Simulation summary

Crystal & Space group & Case & Method & Result \\
\hline
Mg(IO$_{3}$)$_{2}$ & P2$_{1}$, no. 4 & - & HSE06 hybrid DFT & calculated smallest valence-to-conduction band separation at the same k-point 5.17 eV; calculated E$_{gap}$ with SO coupling 5.10 eV; theoretical density 4.48 g/cm^3; energy above the convex hull of competing phases -120 meV per atom \\
Mo3Se4 & R-3 & - & r2SCAN meta-GGA & bulk modulus B 32 GPa \\
Hf$_{3}$SiN & Cmcm, no. 63 & (130)-oriented surface & RPBE & ΔE_H (RPBE) -1.238 eV \\
Ba2CdSb2 & Cmc21 & (011) surface & r2SCAN+rVV10 & specific surface energy 0.63 J m⁻² \\
Ti2Cr3Si & P63/mmc & - & r2SCAN meta-GGA & shear modulus 74 GPa; modulus of elasticity 197 GPa \\
lithium ruthenium oxide (Li$_{2}$RuO$_{3}$) & C2/m, no. 12 & - & r2SCAN meta-GGA & bulk modulus B 130 GPa \\
SbO(PO$_{4}$) & C2/c, no. 15 & (100)-oriented surface & r2SCAN+rVV10 & ionisation energy I at the semilocal level 9.52 eV; semilocal EA 5.78 eV \\
Y$_{2}$AsO & Pmmn, no. 59 & - & r2SCAN+rVV10 & shear modulus 52 GPa; modulus of elasticity 131 GPa \\